Simulation summary

Compound; Space group; Theory; Free-carrier plasma frequency [eV]; RMS Fermi velocity [×10⁵ m/s]; Bulk resistivity × electron mean free path [×10⁻¹⁶ Ω m²]; Lowest plasma frequency ω_p [eV]; Drude plasma energy (maximum over directions) [eV]; ρ × λ (best axis) [×10⁻¹⁶ Ω m²]
CGeHfNb; P-3m1; r2SCAN; 4.27; 5.49; 15.6; 3.27; 4.70; 12.8
AgAu4Sr2Zn3; P-4m2; r2SCAN; 5.27; 7.43; 14.2; 4.46; 5.64; 12.5